Simulation summary

Task: estimate the rSCAN result for Pt2Au (I4/mmm).
Answer: electronic DOS in a window of about ±0.2 eV centered on the Fermi energy 1.188 states/eV per atom and Fermi velocity averaged over the Fermi surface 3.720 10⁵ m/s

Task: estimate the PBEsol result for hexagonal vanadium disilicide (+2.4% [11-20] uniaxial strain, lateral dimensions fixed).
Answer: electronic DOS in a window of about ±0.2 eV centered on the Fermi energy 0.580 states/eV per atom, ΔE vs. the undeformed cell 8.320 meV atom⁻¹ and axial stress under uniaxial loading (tensile positive) 8.659 GPa

Q: What does PBEsol give for orthorhombic TiVSi2 (Pmc2_1)?
A: The electronic DOS in a window of about ±0.2 eV centered on the Fermi energy is 0.687 states/eV per atom, the Voigt–Reuss–Hill shear modulus is 102.7 GPa, the modulus of elasticity (Hill average) is 256.7 GPa, the isotropic Poisson ratio (VRH) is 0.249, the polycrystalline longitudinal sound velocity is 8.081 km/s and the isotropic aggregate VS is 4.670 km/s.

Task: estimate the SCAN result for tetragonal Ag2Au (I4/mmm) ((001) biaxial strain, ε = +1%).
Answer: electronic DOS in a window of about ±0.2 eV centered on the Fermi energy 0.269 states/eV per atom, Fermi velocity averaged over the Fermi surface 12.07 10⁵ m/s, ΔE vs. the undeformed cell 0.967 meV atom⁻¹ and ⟨σ∥⟩ (tension positive) 0.869 GPa